intermetallic Mg12CdAgIn2 (I4/mmm)
functional: MACE-MPA-0 (machine-learned potential)
formation energy per atom: -0.08 eV atom⁻¹

Si2CGe (Pmn21)
functional: MACE-MPA-0 (machine-learned potential)
remark: doubtful: it relaxed to a cell whose proportions differ from the given one's by over 8%
formation energy per atom: 0.17 eV atom⁻¹

Bi2Sb2STe3Se2 (Pm)
functional: PET-OMAD-S+D3(BJ) (machine-learned potential)
formation energy per atom: -0.25 eV atom⁻¹

ScBiAl2O6 (R3)
functional: GGA-PBE
formation energy per atom: -2.62 eV atom⁻¹

BaZrFe4P4 (barium zirconium iron phosphide) (C2/m)
functional: GGA-PBE
formation energy per atom: -0.66 eV atom⁻¹

NaO3 (I4/mcm)
functional: PBE+D3(BJ)
remark: doubtful: it includes the strain energy of another functional's geometry
formation energy per atom: -0.56 eV atom⁻¹

tantalum(V) oxide (Cmmm)
functional: LAK
remark: doubtful: it includes the strain energy of another functional's geometry
formation energy per atom: -3.21 eV atom⁻¹
experimental value: Ta2O5 (phase not stated): formation enthalpy -489 kcal/mol (298 K)

Sn2NBr (Pmn21)
functional: PBE+D3(BJ)
formation energy per atom: -0.27 eV atom⁻¹